First-principles data

tetragonal LiNaRaS4Sn (space group I-4, #82); PBEsol; onset of strong absorption (10 per μm) 3.052 eV; reflectance at 589 nm 19.57 %; refractive index at 589 nm 2.587; extinction coefficient at 589 nm 0.000; refractive index at 193 nm 2.090; extinction coefficient at 193 nm 1.794
trigonal Bi2Ge2S5 (space group P-3m1, #164); r2SCANh; onset of strong absorption (10 per μm) 1.812 eV; reflectance at 589 nm 49.03 %; refractive index at 589 nm 5.504; extinction coefficient at 589 nm 0.945; refractive index at 193 nm 0.792; extinction coefficient at 193 nm 2.065
Bi2SO6 (space group Cmce); r2SCAN; onset of strong absorption (10 per μm) 2.593 eV; reflectance at 589 nm 24.20 %; refractive index at 589 nm 2.888; refractive index at 193 nm 2.564; extinction coefficient at 193 nm 1.470
orthorhombic CZGS (space group Ama2, #40), ε_biax = -2% in the (001) plane; PBEsol; onset of strong absorption (10 per μm) 1.368 eV; reflectance at 589 nm 29.14 %; refractive index at 589 nm 3.101; extinction coefficient at 589 nm 0.830; refractive index at 193 nm 2.310; extinction coefficient at 193 nm 2.104 [experiment: unstrained Cu2ZnGeS4 (phase not stated): refractive index = 2.65 (at 886 nm, at photon energy 1.4 eV)]
Cs3ScF6 (space group Fm-3m), on the lattice of Rb3ScF6; DD-PBE0; onset of strong absorption (10 per μm) 11.67 eV; reflectance at 589 nm 3.656 %; refractive index at 589 nm 1.473; extinction coefficient at 589 nm 0.000; refractive index at 193 nm 1.535; extinction coefficient at 193 nm 0.000
hexagonal S2SeZn3 (space group P6_3mc, #186), at a pressure of 2 GPa; B3PW91; onset of strong absorption (10 per μm) 4.738 eV; reflectance at 589 nm 16.60 %; refractive index at 589 nm 2.375; extinction coefficient at 589 nm 0.000; refractive index at 193 nm 3.086; extinction coefficient at 193 nm 1.402
tetragonal Bi4CsK2RbSr4 (space group I4mm, #107), +1.6% (001) biaxial strain, out-of-plane dimension fixed; r2SCAN; onset of strong absorption (10 per μm) 1.996 eV; reflectance at 589 nm 29.71 %; refractive index at 589 nm 3.287; extinction coefficient at 589 nm 0.573; refractive index at 193 nm 0.859; extinction coefficient at 193 nm 1.148
InAl4BP6 (space group Cm); MN15; onset of strong absorption (10 per μm) 4.922 eV; reflectance at 589 nm 20.27 %; refractive index at 589 nm 2.638; extinction coefficient at 589 nm 0.000; refractive index at 193 nm 4.382; extinction coefficient at 193 nm 1.924